PrCo6GaSi5 (space group P6mm, hexagonal) by DFT (PBE) => lattice constant a 5.033 Å, lattice constant c 7.694 Å